Calculated properties

Q: What does r2SCAN+rVV10 give for a Pbcn ZrO2 (100) slab in vacuum (6 cation layers) (indexed on a 5.0 × 5.6 × 5.2 Å cell, with 1 HF taken up on each face per 29 Å² cell) (remark: not checked against measurements; the Pbcn crystal isn't quite a minimum)?
A: The relative change in interlayer spacing from the bulk value for cation layers 1 and 2 (layer 1 at the surface, mean of the two faces) is -7.1 %, the relative change in interlayer spacing from the bulk value for cation layers 2 and 3 (layer 1 at the surface, mean of the two faces) is 3.5 % and the relative change in interlayer spacing from the bulk value for cation layers 3 and 4 (layer 1 at the surface, mean of the two faces) is -5.8 %.